Computed values

ωB97X-D3(BJ) run on oxidative addition Ni(PF3)3(g) + CH4(g) → NiH(CH3)(PF3)3(g) finished: net charge on the Ni atom in reactant 1 by Hirshfeld partitioning = -0.19 e, C–H bond length (reacting bond, second reactant) = 1.10 Å, Mayer bond order of the reacting C-H bond in the second reactant = 1.00, charge on the carbon centre in the second reactant by Hirshfeld partitioning = -0.17 e
ωB97X-D3(BJ) run on oxidative addition NiCl2(g) + HBr(g) → NiHBrCl2(g) finished: net charge on the Ni atom in reactant 1 by Hirshfeld partitioning = 0.41 e, Br–H bond length (reacting bond, second reactant) = 1.42 Å, Mayer bond order of the reacting Br-H bond in the second reactant = 0.99, charge on the bromine centre in the second reactant by Hirshfeld partitioning = -0.10 e